Ti3Ta2Ru4Co in P4mm, (110) surface, 8.6 Å film / HISS / vacuum work function 4.7 eV
rhombohedral CrAgTe₂(112̄0) in R3̄m, 5.9 Å film / PBEsol / vacuum work function 4.8 eV
cubic IrNbTaTi(110) in F4̄3m, 6.7 Å film / PBEsol / vacuum work function 4.5 eV
monoclinic Zr₂Ti₃C₂N₃(100) in C2/m, 13.5 Å film / PBEsol / vacuum work function 3.8 eV
tetragonal Sn₂InAg(110) in P4/mmm, 7.0 Å film / PBEsol / vacuum work function 4.3 eV
orthorhombic PtCa₂P(010) in Amm2, 8.6 Å film / MS-B86bl / vacuum work function 2.8 eV
tetragonal NiBaGe(101) in P4/nmm, 11.3 Å film / BEEF-vdW / vacuum work function 3.3 eV
monoclinic Ti₆C₅(110) in C2/m, 8.7 Å film / PBEsol / vacuum work function 2.8 eV
hexagonal Au₂Sb(0001) in P6₃/mmc, 17.1 Å film / LDA / vacuum work function 4.4 eV
Cu3Au-type Mn₃Sb(111), 4.3 Å film / r2SCAN / vacuum work function 3.9 eV
Ti in P6/mmm, (10-11) surface, 20.5 Å film / LDA / vacuum work function 3.9 eV; vs measured: Ti (hcp, P63/mmc): work function = 4.33 eV
tetragonal InAg₂Y₃(110) in P4/mmm, 7.6 Å film / r2SCAN+SOC / vacuum work function 3.5 eV
orthorhombic Sn₄In₂NiSc₂(100) in Cmmm, 8.5 Å film / N12 / vacuum work function 3.8 eV
tetragonal Ir₈Ru(110) in I4/mmm, 17.2 Å film / r2SCAN / vacuum work function 5.6 eV
rhombohedral CuZr₄C₂N(112̄0) in R3̄m, 6.6 Å film / r2SCAN / vacuum work function 2.9 eV
MgIr2In in Fm-3m, (110) surface, 11.1 Å film / HSE06 / vacuum work function 4.6 eV
monoclinic Cu₅Au₂Pd₄(100) in C2/m, 12.8 Å film / HSE06 / vacuum work function 4.7 eV
hexagonal Fe₆SiGe₂(101̄0) in P6̄2m, 5.6 Å film / PBEsol+SOC / vacuum work function 4.7 eV
Ta4WC5, (100) film, about 14 Å thick ({211} on the underlying cubic axes), with Nb for the outermost Ta / HSE06 / vacuum work function 3.9 eV
CuAg₃, thin (0001)-oriented layer, about 9 Å thick / TM / vacuum work function 4.6 eV
orthorhombic FeMnGe(010) in Pmmn, 5.7 Å film / PBEsol / vacuum work function 4.5 eV
HfSTe, Sn substituting for Hf (12-fold site) in a sheet, 1 in 12 / r2SCAN+D3(BJ)-ATM / vacuum work function 5.1 eV
monoclinic VTi₂C₂(001) in C2/m, 5.5 Å film / HSE06 / vacuum work function 2.7 eV
SrNi2Si2 in I4/mmm, (101) surface, 11.2 Å film / HISS / vacuum work function 4.4 eV
TiPdGe in P-6m2, (11-20) surface, 6.4 Å film / LDA / vacuum work function 4.6 eV
trigonal MoTaN₂(112̄0) in P3̄m1, 4.3 Å film / PBEsol / vacuum work function 4.0 eV
monoclinic OsKOBr₄ in C2/m, two-dimensional (2D) nanosheet, 1 layer / vdW-DF-cx (remark: doubtful) / vacuum work function 6.2 eV
monoclinic AgLa₂F₈(010) in C2/m, 16.9 Å film / PBEsol / vacuum work function 6.1 eV
rhombohedral ordered Hf₀.₅Ti₀.₅NiSi(112̄0) in R3m, 6.0 Å film / HSE06 (remark: doubtful: the run may have ended in a false, metastable or unconverged electronic or spin state) / vacuum work function 4.1 eV
monoclinic Sn₄Au₂Pd(110) in C2/m, 3.9 Å film / r2SCAN+D3(BJ)-ATM / vacuum work function 4.4 eV
orthorhombic NiTaGe(010) in Pnma, 7.5 Å film / SG4 / vacuum work function 4.6 eV
tetragonal RhCaSi(100) in P4/nmm, 6.1 Å film / rev-vdW-DF2 / vacuum work function 3.6 eV